First-principles data

According to r2SCAN, the (10-17) surface of Hf2W3Ru (R-3m) has a work function of 3.9 eV. According to r2SCAN, a Ga₅O₆(100) slab (C2/m) has a work function of 4.2 eV. At the r2SCAN level, a UTaC₂(101̄4) slab (R3̄m) shows a work function of 2.9 eV. At the r2SCAN level, a MgAg₃(112) slab (I4/mmm) shows a work function of 4.3 eV. According to r2SCAN, a Ru₂PtGa₄(110) slab (I4/mmm) has a work function of 4.7 eV. According to r2SCAN, a LiTi₄Ta₁₄Re₁₆Bi₄(001) slab (P4/mmm) has a work function of 2.6 eV. According to r2SCAN, an YPdIn₂(041) slab (Cmcm) has a work function of 3.8 eV. According to r2SCAN, a CuAu I(100) slab has a work function of 4.7 eV.